DFT results

r²SCAN-D4//ωB97X-D3(BJ) predicts that the gas-phase dissociative electron attachment e⁻ + InMe(SiH3) → In(SiH3) + CH3⁻ (remark: not checked against measurements) has a thermochemical threshold energy at 0 K of 1.37 eV.